Calculated properties

## reaction RhCl(CO)(g) + e⁻ → Rh(CO)⁺(g) + Cl⁻(g) + e⁻
r2SCAN-D4//ωB97X-D3(BJ) results
remark: not checked against measurements; a ground state's spin is unsure
thermochemical threshold at 0 K: 7.91 eV

## N-atom loss on electron ionization of gaseous ClCN (products: CCl⁺ + N + 2 e⁻), parent molecule: cyanogen chloride
PBE0-D3(BJ)//ωB97X-D3(BJ) results
thermochemical threshold at 0 K: 16.96 eV

## aqueous conversion of [Ba(C3H2O4)(H2O)6] (dodecahedral, singlet, ligand bound by 2 carboxyl O) to [Ba(C3H2O4)(H2O)7] (dodecahedral, singlet, ligand bound by 1 carboxyl O), balanced by liquid water; ligand, in any protonation state: malonate
ωB97M-V/SMD//B3LYP-D4 with 12 explicit outer waters and a learned potential's vibrations results
remark: not checked against measurements; unsure by about 10 kJ/mol
standard Gibbs free energy change at 25 °C: 21.0 kJ/mol

## gas-phase dissociation SiH3(OPh) → SiH3 + OPh
r2SCAN-D4//ωB97X-D3(BJ) results
remark: not checked against measurements
bond dissociation energy (BDE) at 0 K: 3.62 eV